Calculated properties

A surface Mo atom (bonded to O and 10 Mo, and to F of the adsorbate; 1.1 Å below the adsorbate-free surface's top heavy atom; one of 4 alike) beside reacted MoF6 (split into F4Mo (on Mo and O) and 2 × F (on Mo)) on Mo(110), with half a layer of O in threefold hollows (2×1) (coverage 0.89 per nm²) was studied in RPBE ΔSCF on r²SCAN+rVV10 geometries (remark: its lab check passed, but had no case like this; other products may be lower), where its binding energy of the Mo 3d5/2 photoemission line (zero at the Fermi level, calibrated using one measured line) equals 228.05 eV and its molybdenum 3d5/2 core-electron binding energy shift (ΔCEBE) from the same level in the substrate equals 0.16 eV.